DFT results

Crystal & Case & Method & Remark & Result \\
\hline
amorphous Al77Si23 oxynitride with 50% N & - & r²SCAN+rVV10 & a learned potential made the glass; this method failed its lab check; its conductivities tend to be low & Allen-Feldman thermal conductivity at 100 K 0.538 W/mK; Allen-Feldman thermal conductivity at 150 K 0.871 W/mK; Allen-Feldman thermal conductivity at 200 K 1.13 W/mK; Allen-Feldman thermal conductivity at 250 K 1.32 W/mK; Allen-Feldman thermal conductivity at 400 K 1.64 W/mK; Allen-Feldman thermal conductivity at 500 K 1.75 W/mK \\
non-crystalline aluminum zirconium gallium titanium oxide (Zr/(Al+Zr+Ga+Ti) = 0.39, Ga/(Al+Zr+Ga+Ti) = 0.17, Ti/(Al+Zr+Ga+Ti) = 0.05) & - & r²SCAN+rVV10 & a learned potential made the glass & material density 4.55 g/cm3 \\
non-crystalline HfO (atomic ratio Hf:O = 33.3:66.7) & interstitial Au ($\mathrm{Au_{i}}$) & HSE06 & this method missed its lab check; a learned potential made the glass & site-to-site standard deviation of the vertical transition level (0 → -1) relative to the valence band maximum 0.40 eV; site-to-site standard deviation of the vertical transition level (-1 → 0) relative to the valence band maximum 0.53 eV \\
non-crystalline titanium tellurium oxide (Ti$_{0.57}$Te$_{0.43}$O$_{2}$) & - & r²SCAN+rVV10 & a learned potential made the glass; this method failed its lab check; its conductivities tend to be low & Allen-Feldman thermal conductivity at 100 K 0.360 W/mK; Allen-Feldman thermal conductivity at 150 K 0.506 W/mK; Allen-Feldman thermal conductivity at 200 K 0.613 W/mK; Allen-Feldman thermal conductivity at 250 K 0.692 W/mK; Allen-Feldman thermal conductivity at 400 K 0.822 W/mK; Allen-Feldman thermal conductivity at 500 K 0.864 W/mK \\
non-crystalline hafnium tantalum silicon oxide (Hf$_{0.85}$Ta$_{0.09}$Si$_{0.06}$O$_{2.045}$) & - & r²SCAN+rVV10 & a learned potential made the glass & harmonic specific heat at 100 K 0.118 J/(g K); harmonic specific heat at 150 K 0.175 J/(g K); harmonic specific heat at 200 K 0.220 J/(g K); harmonic specific heat at 250 K 0.254 J/(g K); harmonic specific heat at 300 K 0.279 J/(g K); harmonic specific heat at 400 K 0.312 J/(g K) \\
non-crystalline HfSiO (atomic ratio Hf:Si:O = 16.7:16.7:66.7) & As substituting for Hf ($\mathrm{As_{Hf}}$), ⟨…⟩ over sites & HSE06 & this method missed its lab check; a learned potential made the glass & -1 → 0 charge transition level above the valence band top, atoms fixed in the relaxed structure of charge state -1 0.32 eV; vertical defect level below E$_{c}$, charge state -1 to 0 5.62 eV \\
amorphous LaAlO3 & electrons trapped by the film itself, mean over sites & HSE06 & this method missed its lab check; a learned potential made the glass & -1 → 0 charge transition level above the valence band top, atoms fixed in the relaxed structure of charge state -1 3.67 eV; vertical defect level below E$_{c}$, charge state -1 to 0 1.59 eV; -2 → -1 charge transition level above the valence band top, atoms fixed in the relaxed structure of charge state -2 3.92 eV; vertical defect level below E$_{c}$, charge state -2 to -1 1.35 eV \\
non-crystalline titanium silicon germanium lanthanum oxide (Si/(Ti+Si+Ge+La) = 0.15, Ge/(Ti+Si+Ge+La) = 0.09, La/(Ti+Si+Ge+La) = 0.06) & - & r²SCAN+rVV10 & a learned potential made the glass & minimum thermal conductivity at 300 K (Cahill-Pohl model) 1.1 W/mK; Cahill minimum lattice thermal conductivity κ$_{min}$ at high temperature 1.2 W/mK; longitudinal acoustic velocity 5.66 km/s; shear wave speed 3.00 km/s \\
amorphous Zn54In22Sn19Ga5 oxide & - & r²SCAN+rVV10 & a learned potential made the glass & average BEC of Ga 2.96 e; average BEC of In 3.22 e; average BEC of O -2.09 e; average BEC of Sn 3.93 e; average BEC of Zn 2.15 e \\
amorphous Si46Sn15Te39 & - & r²SCAN+rVV10 & a learned potential made the glass; this method failed its lab check; its conductivities tend to be low & Allen-Feldman thermal conductivity at 100 K 0.137 W/mK; Allen-Feldman thermal conductivity at 150 K 0.149 W/mK; Allen-Feldman thermal conductivity at 200 K 0.155 W/mK; Allen-Feldman thermal conductivity at 250 K 0.158 W/mK; Allen-Feldman thermal conductivity at 400 K 0.163 W/mK; Allen-Feldman thermal conductivity at 500 K 0.164 W/mK \\
a-Co-Fe-Ta (17 at.% Fe and 14 at.% Ta, balance Co) & - & r2SCAN & a learned potential made the glass; some cells are partly ordered; this method failed its lab check & lattice thermal conductivity at 300 K 0.70 W/mK \\
amorphous Ta53La21Si18Ti8 oxide & - & r²SCAN+rVV10 & a learned potential made the glass & average BEC of La 4.36 e; average BEC of O -2.31 e; average BEC of Si 3.72 e; average BEC of Ta 5.76 e; average BEC of Ti 4.46 e \\